Simulation summary

magnesium- and silicon-codoped wurtzite AlN, with 8.33% and 8.33% of cation sites occupied, respectively, (0001) film at -3% biaxial strain, one quasi-random Al40Mg4Si4N48 cell
functional: DFT (LDA)
remark: the same calculation in r2SCAN+rVV10 missed its lab check
k_t^2: 3.3 %

underdense amorphous InGaZnO4 of density 5.24 g/cm³, In atom (bonded to 6 O; 3.34 Å from the defect) at an O vacancy (charge 0; the missing O was bonded to 2 Ga and 1 Zn; nearest metals Zn at 1.5 Å, Ga at 1.5 Å, Ga at 2.6 Å, In at 3.3 Å and In at 3.8 Å)
functional: DFT (r2SCAN)
remark: not checked against measurements; a learned potential made the glass; includes a lasting rearrangement of the glass; with the core hole its sign may differ
initial-state indium 1s core-electron binding energy minus its mean value in the film without defects: -0.37 eV
change in the atom's initial-state In 1s binding energy on introducing the defect: 0.03 eV

baddeleyite-type HfO2, C in an interstitial position, net spin 1 μB at charge +1 and 0 μB at charge 0
functional: DD-r2SCAN
remark: such values missed their lab check
vertical emission energy for radiative capture of an electron by the defect in charge state +1: 0.78 eV
vertical photoionization energy for electron emission from charge state 0: 3.95 eV

isolated system of one neutral potassium atom and one neutral osmium atom, lowest electronic state found, head-on collision, by centre-of-mass energy
functional: scalar-relativistic CCSD(T)
remark: not checked against measurements; lacks spin-orbit coupling, which matters here
distance of closest approach at 1 eV: 2.085 angstrom
distance of closest approach at 3 eV: 1.874 angstrom
distance of closest approach at 10 eV: 1.596 angstrom
distance of closest approach at 30 eV: 1.353 angstrom
distance of closest approach at 100 eV: 1.076 angstrom

loss of one H atom from adsorbed C2H2 to the Rh(111) surface, leaving CHC* and H*, at a CH3C precoverage of 4.0 per nm², 1.01 nm² cell
functional: rev-vdW-DF2
remark: this method missed its lab check on clean surfaces' barriers; any barrier to entering the layer is left out
E_TS relative to the gas-phase reactant: -1.72 eV

CH3NC(CH3)NC/CoSi(100) with mixed Co/Si termination
functional: optB88-vdW//rev-vdW-DF2
remark: the same calculation in rev-vdW-DF2 missed its lab check
E_form (ref. CH4(g), NH3(g), H2(g)): 4.38 eV

bare C54-TiSi2(001), reaction RuO4 → Ru* + O* + O* + O* + O* (in which further bonds part too), 1.57 nm² cell, gas at 10 Pa
functional: transition-state theory on optB88-vdW//r2SCAN+rVV10
remark: r2SCAN+rVV10 missed its lab check on sticking probabilities; a higher saddle may lie on the way; a lower path may exist; includes a rearrangement of the surface; other bonds change too; the adsorbed molecule has a nearly broken bond; the slab has a lower form
base-10 logarithm of the per-site net rate in s⁻¹ at 150 °C, assuming no competing reactions: 4.3
base-10 logarithm of the per-site net rate in s⁻¹ at 250 °C, assuming no competing reactions: 4.3
base-10 logarithm of the per-site net rate in s⁻¹ at 350 °C, assuming no competing reactions: 4.2
base-10 logarithm of the per-site net rate in s⁻¹ at 450 °C, assuming no competing reactions: 4.2

the reaction MoOCl4* → MoCl4* + O* on Mo(110) precovered with 5.3 H per nm², 1.12 nm² cell
functional: harmonic transition-state theory on r2SCAN+rVV10//rev-vdW-DF2
remark: the same calculation in rev-vdW-DF2 missed its lab check on clean surfaces' barriers; an adsorbed state may be short-lived; it may split as it lands; the saddle has no imaginary mode on a rigid slab; may be too fast, as any rise to the separated fragments isn't counted
log10 of the rate constant of the forward reaction in s⁻¹ at 200 °C: 12.4
log10 of the rate constant of the forward reaction in s⁻¹ at 300 °C: 12.4
log10 of the rate constant of the forward reaction in s⁻¹ at 400 °C: 12.4